{"formula": "Sc3IrO6", "sg": "R-3", "xc": "r2SCAN+rVV10", "bulk modulus B_0 [GPa]": 201}
{"formula": "nickel sesquioxide", "sg": "Fddd", "xc": "r2SCAN+U", "bulk modulus B_0 [GPa]": 152}